- amorphous Si40O40N18C10H14 cell representing SiOCN with 11 at.% H, reaction Si-N + HCl → Si-Cl + H-N of one molecule with one Si-N bond, cleavage of one 1.69 Å bond selected for a low-lying TS, attacked Si coordinated to 2 O and 2 N, departing N to 1 H and 2 Si at 117° and 135° relative to the cleaved bond: PBE0-D3(BJ) on r²SCAN+rVV10 geometries (remark: the glass is a bond-switching model) calculated gap of the cell at Γ (before the molecule comes) 6.04 eV, calculated gap of the cell at Γ (with the molecule beside it, before it reacts) 6.05 eV
- amorphous Si52N56H16 (a model of Si-rich SiN:H at 13 at.% H concentration), reaction Si-N + NH3 → Si-NH2 + H-N of one molecule with one Si-N bond, at one 1.75 Å bond picked for a low transition state, with the attacked Si bonded to 3 N and 1 Si, and the leaving N to 1 H and 2 Si at angles of 109° and 123° to the bond: PBE0-D3(BJ) on r²SCAN+rVV10 geometries (remark: the glass is a bond-switching model; the attacked bond doesn't fully break) calculated gap of the cell at Γ (at the transition state) 3.98 eV, calculated gap of the cell at Γ (in the product) 3.96 eV
- a-SiCN:H with 39 at.% H (modeled as Si36N22C28H54), reaction Si-N + H2 → Si-H + H-N of one molecule with one Si-N bond, attack at Si bearing 3 N and 1 C, one 1.78 Å bond chosen as representative, leaving N attached to 3 Si with its other bonds 120° and 125° from it: PBE0-D3(BJ) on r²SCAN+rVV10 geometries (remark: the glass is a bond-switching model; the highest of 3 saddles; a higher saddle may lie on the way) calculated gap of the cell at Γ (at the transition state) 5.55 eV
- Al2SiO5 in the amorphous state, reaction Al-O + H2O → Al-OH + H-O of one molecule with one Al-O bond, one bond chosen as representative, 1.8 Å long, coordination 4 O at the attacked Al and 3 Al at the leaving O, angles to the bond at that O 123° and 127°: PBE0-D3(BJ) on r²SCAN+rVV10 geometries (remark: a learned potential made the glass) calculated gap of the cell at Γ (before the molecule comes) 6.47 eV, calculated gap of the cell at Γ (with the molecule beside it, before it reacts) 6.56 eV
- amorphous SiN:H containing 20 at.% hydrogen (modeled as Si44N62H26), reaction Si-N + HBr → Si-Br + H-N of one molecule with one Si-N bond, at one 1.79 Å bond picked for a low transition state, with the attacked Si bonded to 1 H and 3 N, and the leaving N to 1 H and 2 Si at angles of 119° and 126° to the bond: r²SCAN+rVV10 (remark: the glass is a bond-switching model) calculated gap of the cell at Γ (before the molecule comes) 4.42 eV
- a-SiOC (9 at.% C, H-free, Si42C10O64 supercell), reaction Si-O + NH3 → Si-NH2 + H-O of one molecule with one Si-O bond, single site chosen for a low-energy TS and product: bond length 1.68 Å, Si under attack bound to 3 O and 1 C, departing O bound to 2 Si with a bond angle of 125°: PBE0-D3(BJ) on r²SCAN+rVV10 geometries (remark: the glass is a bond-switching model) calculated gap of the cell at Γ (before the molecule comes) 7.16 eV, calculated gap of the cell at Γ (with the molecule beside it, before it reacts) 7.16 eV, calculated gap of the cell at Γ (at the transition state) 7.14 eV, calculated gap of the cell at Γ (in the product) 7.36 eV
- a-SiO2 with OH:Si = 1:6 (Si36O75H6 cell), reaction Si-O + HCl → Si-Cl + H-O of one molecule with one Si-O bond, for one representative 1.64 Å Si–O bond, attacked Si coordinated by 4 O, leaving O by 2 Si, Si–O–Si angle 132°: PBE0-D3(BJ) on r²SCAN+rVV10 geometries (remark: the glass is a bond-switching model) calculated gap of the cell at Γ (before the molecule comes) 8.26 eV, calculated gap of the cell at Γ (with the molecule beside it, before it reacts) 7.84 eV, calculated gap of the cell at Γ (in the product) 7.84 eV
- La2O3 in the amorphous state, reaction La-O + HF → La-F + H-O of one molecule with one La-O bond, at one representative 2.48 Å La–O bond, attacked La coordinated by 7 O, leaving O by 4 La at 93°, 98° and 103° to that bond: PBE0-D3(BJ) on r²SCAN+rVV10 geometries (remark: a learned potential made the glass; the molecule falls apart with no barrier; the attacked bond doesn't fully break) calculated gap of the cell at Γ (in the product) 5.72 eV
- Si2N2O in the amorphous state, reaction Si-O + H2O → Si-OH + H-O of one molecule with one Si-O bond, attack at the Si of one SiO1N3 unit, 1.64 Å bond taken as typical, leaving O shared by 2 Si with a bridging angle of 128°: PBE0-D3(BJ) on r²SCAN+rVV10 geometries (remark: a learned potential made the glass) calculated gap of the cell at Γ (before the molecule comes) 5.38 eV, calculated gap of the cell at Γ (with the molecule beside it, before it reacts) 5.38 eV
- a-Si:H with 10 at.% H (H12Si108 model), reaction Si-Si + HF → Si-F + H-Si of one molecule with one Si-Si bond, local geometry of one bond chosen for a low-lying saddle point: length 2.49 Å, target Si attached to 4 Si, departing Si attached to 4 Si at 82°, 111° and 132° relative to the bond: PBE0-D3(BJ) on r²SCAN+rVV10 geometries (remark: a learned potential made the glass) calculated gap of the cell at Γ (before the molecule comes) 2.44 eV, calculated gap of the cell at Γ (with the molecule beside it, before it reacts) 2.39 eV, calculated gap of the cell at Γ (in the product) 2.40 eV
- amorphous SiO2, reaction Si-O + HBr → Si-Br + H-O of one molecule with one Si-O bond, at one 1.63 Å bond picked for a low transition state, with the attacked Si bonded to 4 O, and the leaving O to 2 Si at an angle of 122° to the bond: PBE0-D3(BJ) on r²SCAN+rVV10 geometries (remark: a learned potential made the glass) calculated gap of the cell at Γ (before the molecule comes) 8.25 eV, calculated gap of the cell at Γ (with the molecule beside it, before it reacts) 7.34 eV, calculated gap of the cell at Γ (at the transition state) 6.80 eV, calculated gap of the cell at Γ (in the product) 7.37 eV
- TiO2 in the amorphous state, reaction Ti-O + NH3 → Ti-NH2 + H-O of one molecule with one Ti-O bond, one bond chosen as representative, 2.02 Å long, coordination 6 O at the attacked Ti and 3 Ti at the leaving O, angles to the bond at that O 109° and 129°: PBE0-D3(BJ) on r²SCAN+rVV10 geometries (remark: a learned potential made the glass; the attacked bond doesn't fully break) calculated gap of the cell at Γ (at the transition state) 4.78 eV, calculated gap of the cell at Γ (in the product) 4.67 eV
- hydrogenated amorphous silicon carbide (SiC:H) with 42% H (modelled as Si40C44H60), reaction Si-CH3 + H2 → Si-H + CH4 of one molecule with one Si-CH3 bond, at one 1.88 Å bond picked for a low transition state and for a low product, with the attacked Si bonded to 2 C and 2 Si, and the leaving C to 3 H and 1 Si at angles of 108°, 109° and 114° to the bond: PBE0-D3(BJ) on r²SCAN+rVV10 geometries (remark: the glass is a bond-switching model) calculated gap of the cell at Γ (before the molecule comes) 4.35 eV, calculated gap of the cell at Γ (with the molecule beside it, before it reacts) 4.26 eV, calculated gap of the cell at Γ (at the transition state) 4.07 eV, calculated gap of the cell at Γ (in the product) 4.40 eV
- HfO2 in the amorphous state, reaction Hf-O + HBr → Hf-Br + H-O of one molecule with one Hf-O bond, at one representative 2.26 Å Hf–O bond, attacked Hf coordinated by 7 O, leaving O by 4 Hf at 103°, 114° and 137° to that bond: r²SCAN+rVV10 (remark: a learned potential made the glass) calculated gap of the cell at Γ (before the molecule comes) 4.24 eV
- SrTiO3 in the amorphous state, reaction Sr-O + H2O → Sr-OH + H-O of one molecule with one Sr-O bond, at one 2.41 Å bond picked for a low product, with the attacked Sr bonded to 7 O, and the leaving O to 1 Ti and 3 Sr at angles of 98°, 112° and 116° to the bond: PBE0-D3(BJ) on r²SCAN+rVV10 geometries (remark: a learned potential made the glass; the attacked bond doesn't fully break) calculated gap of the cell at Γ (at the transition state) 5.66 eV, calculated gap of the cell at Γ (in the product) 5.61 eV
- amorphous Ta2O5, reaction Ta-O + H2 → Ta-H + H-O of one molecule with one Ta-O bond, at one 2.05 Å bond picked as typical, with the attacked Ta bonded to 6 O, and the leaving O to 3 Ta at angles of 108° and 124° to the bond: PBE0-D3(BJ) on r²SCAN+rVV10 geometries (remark: a learned potential made the glass) calculated gap of the cell at Γ (before the molecule comes) 5.52 eV, calculated gap of the cell at Γ (with the molecule beside it, before it reacts) 5.51 eV
- Na2Si2O5 in the amorphous state, reaction Na-O + H2O → Na-OH + H-O of one molecule with one Na-O bond, at one 2.2 Å bond picked for a low transition state and for a low product, with the attacked Na bonded to 3 O, and the leaving O to 1 Si and 2 Na at angles of 87° and 145° to the bond: PBE0-D3(BJ) on r²SCAN+rVV10 geometries (remark: a learned potential made the glass) calculated gap of the cell at Γ (before the molecule comes) 5.85 eV, calculated gap of the cell at Γ (with the molecule beside it, before it reacts) 5.97 eV
- Al2O3 in the amorphous state, reaction Al-O + HCl → Al-Cl + H-O of one molecule with one Al-O bond, local geometry of one bond selected for a low transition state: length 1.88 Å, Al–O–Al angles involving it 94° and 131°, 5 O nearest neighbours at the attacked Al, 3 Al at the leaving O: r²SCAN+rVV10 (remark: a learned potential made the glass) calculated gap of the cell at Γ (before the molecule comes) 4.31 eV
- amorphous GeO2, reaction Ge-O + H2 → Ge-H + H-O of one molecule with one Ge-O bond, at one 1.77 Å bond picked for a low transition state and for a low product, with the attacked Ge bonded to 4 O, and the leaving O to 2 Ge at an angle of 114° to the bond: PBE0-D3(BJ) on r²SCAN+rVV10 geometries (remark: a learned potential made the glass) calculated gap of the cell at Γ (before the molecule comes) 5.71 eV, calculated gap of the cell at Γ (with the molecule beside it, before it reacts) 5.74 eV
- amorphous Si28B24N54C8H10 cell representing SiBCN with 8 at.% H, reaction B-N + H2O → B-OH + H-N of one molecule with one B-N bond, for one 1.49 Å bond taken as typical, between an attacked B with 2 N and 1 C nearest neighbours and a leaving N with 1 B and 2 Si at 104° and 129° to the bond: PBE0-D3(BJ) on r²SCAN+rVV10 geometries (remark: the glass is a bond-switching model; this glass's gap and easiest reactions may be those of defects) calculated gap of the cell at Γ (before the molecule comes) 4.30 eV, calculated gap of the cell at Γ (with the molecule beside it, before it reacts) 4.29 eV, calculated gap of the cell at Γ (at the transition state) 4.28 eV, calculated gap of the cell at Γ (in the product) 4.31 eV
- amorphous sp²-bonded BN, reaction B-N + H2 → B-H + H-N of one molecule with one B-N bond, at one 1.51 Å bond picked for a low transition state and for a low product, with the attacked B bonded to 3 N, and the leaving N to 3 B at angles of 105° and 135° to the bond: PBE0-D3(BJ) on r²SCAN+rVV10 geometries (remark: the glass is a bond-switching model; the highest of 3 saddles) calculated gap of the cell at Γ (at the transition state) 4.34 eV
- BPSG oxide with atomic ratios B/Si = 3/14 and P/Si = 2/14 (simulation cell Si28B6P4O75), reaction B-O + HF → B-F + H-O of one molecule with one B-O bond, at one 1.35 Å bond selected for low product energy, attacked B coordinated by 3 O, leaving O by 1 B and 1 Si, B–O–Si angle 134°: PBE0-D3(BJ) on r²SCAN+rVV10 geometries (remark: the glass is a bond-switching model) calculated gap of the cell at Γ (before the molecule comes) 7.73 eV, calculated gap of the cell at Γ (with the molecule beside it, before it reacts) 7.73 eV
- amorphous GeS2, reaction S-S + HF → S-F + H-S of one molecule with one S-S bond, at one 2.06 Å bond picked for a low transition state, with the attacked S bonded to 2 S, and the leaving S to 1 S and 1 Ge at an angle of 96° to the bond: PBE0-D3(BJ) on r²SCAN+rVV10 geometries (remark: a learned potential made the glass) calculated gap of the cell at Γ (before the molecule comes) 3.29 eV, calculated gap of the cell at Γ (with the molecule beside it, before it reacts) 3.31 eV, calculated gap of the cell at Γ (at the transition state) 3.13 eV, calculated gap of the cell at Γ (in the product) 3.24 eV
- amorphous Y2O3, reaction Y-O + HF → Y-F + H-O of one molecule with one Y-O bond, at one 2.21 Å bond picked as typical, with the attacked Y bonded to 6 O, and the leaving O to 4 Y at angles of 94°, 106° and 132° to the bond: PBE0-D3(BJ) on r²SCAN+rVV10 geometries (remark: a learned potential made the glass) calculated gap of the cell at Γ (before the molecule comes) 6.05 eV